Task: estimate the r²SCAN+SOC result for Ti substituting for Ta in Ta2VRh (P42/mmc) (1 in 16) (remark: doubtful: it includes the strain energy of another functional's geometry).
Answer: energy of substitution -0.4 eV

Task: estimate the r²SCAN+SOC result for Ti incorporated on the Sc sublattice (Ti_Sc) in MgLaSc2Pd4 intermetallic (R-3m, no. 166) (on 1 of 8 sublattice sites) (remark: doubtful: it includes the strain energy of another functional's geometry).
Answer: energy of substitution 0.9 eV

Q: What does HSE give for Sb incorporated on the Pd sublattice (Sb_Pd) in B2 InPd (on 1 of 16 sublattice sites)?
A: The energy of substitution is 3.1 eV.

Task: estimate the HSE06+D3(BJ) result for As incorporated on the Se sublattice (As_Se) (site 1 of 3) in S4Se4Sn3Ta (Pm, no. 6) (on 1 of 8 sublattice sites).
Answer: energy of substitution 1.1 eV

Task: estimate the GGA-PBEsol result for Br incorporated on the S sublattice (Br_S) (site 2 of 6) in BiKP2S6 (P21, no. 4) (on 1 of 24 sublattice sites) (remark: doubtful: it relaxed to a cell whose proportions differ from the given one's by over 8%).
Answer: energy of substitution 0.7 eV

Task: estimate the GGA-PBEsol result for Ge incorporated on the Te sublattice (Ge_Te) in rock-salt SnTe (Fm-3m, no. 225) (on 1 of 16 sublattice sites) (remark: doubtful).
Answer: energy of substitution 1.4 eV

Task: estimate the GGA-PBEsol result for Pb incorporated on the Ti sublattice (Pb_Ti) (site 1 of 2) in Ti4ZnInO2 (titanium zinc indium oxide) (P-6m2, no. 187) (on 1 of 16 sublattice sites).
Answer: energy of substitution 3.0 eV

Q: What does OFR2 give for Sn incorporated on the Bi sublattice (Sn_Bi) (site 4 of 4) in Bi8Te3 (bismuth telluride) (C2/m, no. 12) (on 1 of 24 sublattice sites) (remark: doubtful: it includes the strain energy of another functional's geometry)?
A: The energy of substitution is 0.4 eV.

Q: What does r²SCAN+rVV10 give for F incorporated on the O sublattice (F_O) in alpha-O2Pb (on 1 of 16 sublattice sites)?
A: The energy of substitution is -2.0 eV.

Q: What does MS-PBEl give for Ca substituting for Y in Y2WO6 (P42/mnm) (1 in 8) (remark: doubtful: it includes the strain energy of another functional's geometry)?
A: The energy of substitution is 3.7 eV.

Task: estimate the PET-OMat-S (machine-learned potential) result for Ni incorporated on the Si sublattice (Ni_Si) in SeSiTh (I4/mmm, no. 139) (on 1 of 10 sublattice sites).
Answer: energy of substitution 0.6 eV

Q: What does r²SCAN give for As incorporated on the Te sublattice (As_Te) (next to 2 Cd and 2 Hg) in Cd4HgS3Te2 (Cm, no. 8) (on 1 of 6 sublattice sites) (remark: doubtful)?
A: The energy of substitution is 1.1 eV.

Q: What does SevenNet-0 (machine-learned potential) give for Nb incorporated on the Ta sublattice (Nb_Ta) in Ta2V2C3 (tantalum vanadium carbide) (P-1, no. 2) (on 1 of 10 sublattice sites)?
A: The energy of substitution is 0.2 eV.

Task: estimate the r²SCAN result for P incorporated on the N sublattice (P_N) in Sr3MgN (strontium magnesium nitride) (R-3m, no. 166) (on 1 of 7 sublattice sites).
Answer: energy of substitution -1.0 eV

Task: estimate the GGA-PBEsol result for Zr incorporated on the Hf sublattice (Zr_Hf) in HfTi4C5 (hafnium titanium carbide) (R-3m, no. 166) (on 1 of 4 sublattice sites).
Answer: energy of substitution 0.3 eV

Task: estimate the HSE result for W incorporated on the Ru sublattice (W_Ru) in pyrite-type O2Ru (on 1 of 8 sublattice sites).
Answer: energy of substitution -3.2 eV